| formula | symmetry | case | functional | remark | result |
|---|---|---|---|---|---|
| MoSi₂ | I4/mmm | unsupported 2.27-nm-thick nanosheet with (110) faces, made, at 300 K, for charge transport in the [1-10] direction in a slab of 10 atomic planes | RPBE on rescaled r2SCAN geometries | not checked against measurements | width-normalized ballistic conductance 7.82 G₀/nm; Sharvin conductance per unit area 0.265 ×10¹⁵ S/m²; (G_bal/A)/(G_bal/A)_bulk 2.29; bulk-normalized conductivity (CRTA, same τ as bulk) 1.39 |
| Rh | Fm-3m | free-standing 1.21 nm thick (110) film, 9 atomic layers, with 9.8 H atoms/nm² adsorbed in an ordered layer on the top face, 300 K, current along [1-10] | DFT-r2SCAN | not checked against measurements; magnetic here, unlike the bulk, perhaps spuriously; functionals differ widely on its moments | ballistic Landauer conductance per unit width at μ − EF = -0.2 eV 24.6 G₀/nm; ballistic Landauer conductance per unit width at μ − EF = -0.1 eV 23.5 G₀/nm; ballistic Landauer conductance per unit width at μ − EF = +0.1 eV 24.2 G₀/nm; ballistic Landauer conductance per unit width at μ − EF = +0.2 eV 24.9 G₀/nm |
| Al₃Zr | I4/mmm | unsupported 3.66-nm-thick nanosheet with (001) faces, made, 25-atomic-layer D023 slab, both terminations Al, each cut 2.14 Å above the adjacent Al/Zr layer below it, 300 K, in-plane current along [010] | PBEsol + non-self-consistent spin-orbit coupling on rescaled r2SCAN geometries | not checked against measurements | ballistic Landauer conductance per unit width at μ − EF = -0.2 eV 19.1 G₀/nm; ballistic Landauer conductance per unit width at μ − EF = -0.1 eV 20.0 G₀/nm; ballistic Landauer conductance per unit width at μ − EF = +0.1 eV 21.4 G₀/nm; ballistic Landauer conductance per unit width at μ − EF = +0.2 eV 23.3 G₀/nm |
| TaC | Fm-3m | unsupported 2.97-nm-thick nanosheet with (111) faces, made, 23 atomic planes, both outermost planes Ta, [1-21] transport at 300 K | RPBE on rescaled r2SCAN geometries | not checked against measurements | width-normalized ballistic conductance 20.8 G₀/nm; Sharvin conductance per unit area 0.539 ×10¹⁵ S/m²; (G_bal/A)/(G_bal/A)_bulk 0.494; bulk-normalized conductivity (CRTA, same τ as bulk) 0.321 |
| W | Im-3m | free-standing 1.12 nm thick (110) film, 5 atomic layers, with 7 F atoms/nm² adsorbed in an ordered layer on the top face, 300 K, current along [001] | DFT-r2SCAN | not checked against measurements | width-normalized ballistic conductance 13.7 G₀/nm; Sharvin conductance per unit area 0.945 ×10¹⁵ S/m²; (G_bal/A)/(G_bal/A)_bulk 1.08; bulk-normalized conductivity (CRTA, same τ as bulk) 0.830; ballistic conductance normalized to the clean-film value in the same crystallographic direction 0.775 |
| NbAs | I4₁md | unsupported 0.69-nm-thick nanosheet with (100) faces, made, 4-atomic-layer slab, ordered N adsorption on the top side at a coverage of 2.4 × 10¹⁴ atoms/cm², conduction along [010] at 300 K | PBEsol + non-self-consistent spin-orbit coupling on rescaled r2SCAN geometries | not checked against measurements; functionals differ widely on its moments; run without spin, though it may be magnetic | ballistic Landauer conductance per unit width at μ − EF = -0.2 eV 2.95 G₀/nm; ballistic Landauer conductance per unit width at μ − EF = -0.1 eV 3.11 G₀/nm; ballistic Landauer conductance per unit width at μ − EF = +0.1 eV 1.53 G₀/nm; ballistic Landauer conductance per unit width at μ − EF = +0.2 eV 1.72 G₀/nm |
| CoSi | P2₁3 | unsupported 1.86-nm-thick nanosheet with (110) faces, made, 36 atomic planes, top and bottom surfaces Si-terminated, each truncated 0.58 Å outside the adjacent Co/Si plane, at 300 K with current in the [001] direction | DFT-r2SCAN | not checked against measurements; magnetic here, unlike the bulk, perhaps spuriously; functionals differ widely on its moments | ballistic Landauer conductance per unit width at μ − EF = -0.2 eV 5.02 G₀/nm; ballistic Landauer conductance per unit width at μ − EF = -0.1 eV 3.56 G₀/nm; ballistic Landauer conductance per unit width at μ − EF = +0.1 eV 3.23 G₀/nm; ballistic Landauer conductance per unit width at μ − EF = +0.2 eV 4.57 G₀/nm |
| Ta₂Si | I4/mcm | unsupported 1.17-nm-thick nanosheet with (101) faces, made, atomic layers: 18, termination: Ta on Si (both faces), unrelaxed first interlayer spacing: 0.34 Å, temperature: 300 K, current direction: [010] | PBEsol + non-self-consistent spin-orbit coupling on rescaled r2SCAN geometries | not checked against measurements | ballistic Landauer conductance per unit width at μ − EF = -0.2 eV 3.87 G₀/nm; ballistic Landauer conductance per unit width at μ − EF = -0.1 eV 3.45 G₀/nm; ballistic Landauer conductance per unit width at μ − EF = +0.1 eV 3.57 G₀/nm; ballistic Landauer conductance per unit width at μ − EF = +0.2 eV 3.82 G₀/nm |
| OsAl | Pm-3m | free-standing 0.64 nm thick (110) film, 3 atomic layers, 300 K, current along [001] | RPBE on rescaled r2SCAN geometries | not checked against measurements | ballistic Landauer conductance per unit width at μ − EF = -0.2 eV 8.85 G₀/nm; ballistic Landauer conductance per unit width at μ − EF = -0.1 eV 8.62 G₀/nm; ballistic Landauer conductance per unit width at μ − EF = +0.1 eV 9.46 G₀/nm; ballistic Landauer conductance per unit width at μ − EF = +0.2 eV 8.00 G₀/nm |
| Al₃Ti | I4/mmm | unsupported 1.37-nm-thick nanosheet with (112) faces, made, D0₂₂ structure, 6 atomic layers, 300 K, current along [1-10] | PBEsol on rescaled r2SCAN geometries | not checked against measurements; functionals differ widely on its moments | width-normalized ballistic conductance 6.53 G₀/nm; Sharvin conductance per unit area 0.369 ×10¹⁵ S/m²; (G_bal/A)/(G_bal/A)_bulk 0.754; bulk-normalized conductivity (CRTA, same τ as bulk) 0.355 |
| Ta₂N | P-3m1 | unsupported 0.49-nm-thick nanosheet with (0001) faces, made, atomic layers: 3, termination: Ta on N (both faces), unrelaxed first interlayer spacing: 1.26 Å, temperature: 300 K, current direction: [11-20] | PBEsol + non-self-consistent spin-orbit coupling on rescaled r2SCAN geometries | not checked against measurements | width-normalized ballistic conductance 5.43 G₀/nm; Sharvin conductance per unit area 0.864 ×10¹⁵ S/m²; (G_bal/A)/(G_bal/A)_bulk 1.32; bulk-normalized conductivity (CRTA, same τ as bulk) 1.27 |
| Cu₂Al₃ | P-3m1 | unsupported 1.14-nm-thick nanosheet with (10-10) faces, made, 10 atomic planes, both outermost planes Al, [1-210] transport at 300 K | DFT-r2SCAN | not checked against measurements | width-normalized ballistic conductance 8.76 G₀/nm; Sharvin conductance per unit area 0.598 ×10¹⁵ S/m²; (G_bal/A)/(G_bal/A)_bulk 1.09; bulk-normalized conductivity (CRTA, same τ as bulk) 0.863 |
| TiSi | Pnma | unsupported 1.95-nm-thick nanosheet with (100) faces, made, atomic layers: 24, termination: Ti on Si (both faces), unrelaxed first interlayer spacing: 0.86 Å, temperature: 300 K, current direction: [010] | PBEsol on rescaled r2SCAN geometries | not checked against measurements; very sensitive to the Fermi level | ballistic Landauer conductance per unit width at μ − EF = -0.2 eV 7.46 G₀/nm; ballistic Landauer conductance per unit width at μ − EF = -0.1 eV 5.98 G₀/nm; ballistic Landauer conductance per unit width at μ − EF = +0.1 eV 6.04 G₀/nm; ballistic Landauer conductance per unit width at μ − EF = +0.2 eV 5.27 G₀/nm |
| Pd₂Al₃ | P-3m1 | unsupported 0.44-nm-thick nanosheet with (10-10) faces, made, 4 atomic planes, both outermost planes Al, [1-210] transport at 300 K | PBEsol + non-self-consistent spin-orbit coupling on rescaled r2SCAN geometries | not checked against measurements; very sensitive to the Fermi level | width-normalized ballistic conductance 2.77 G₀/nm; Sharvin conductance per unit area 0.490 ×10¹⁵ S/m²; (G_bal/A)/(G_bal/A)_bulk 0.883; bulk-normalized conductivity (CRTA, same τ as bulk) 0.568 |
| HfN | Fm-3m | unsupported 1.13-nm-thick nanosheet with (100) faces, made, at 300 K, for charge transport in the [001] direction in a slab of 5 atomic planes | PBEsol on rescaled r2SCAN geometries | not checked against measurements | width-normalized ballistic conductance 13.2 G₀/nm; Sharvin conductance per unit area 0.910 ×10¹⁵ S/m²; (G_bal/A)/(G_bal/A)_bulk 0.844; bulk-normalized conductivity (CRTA, same τ as bulk) 0.711 |
| Ru₂Al₃ | I4/mmm | unsupported 2.14-nm-thick nanosheet with (001) faces, made, atomic layers: 15, termination: Al on Ru (both faces), unrelaxed first interlayer spacing: 1.26 Å, temperature: 300 K, current direction: [110] | RPBE on rescaled r2SCAN geometries | not checked against measurements | width-normalized ballistic conductance 13.4 G₀/nm; Sharvin conductance per unit area 0.480 ×10¹⁵ S/m²; (G_bal/A)/(G_bal/A)_bulk 0.958; bulk-normalized conductivity (CRTA, same τ as bulk) 1.04 |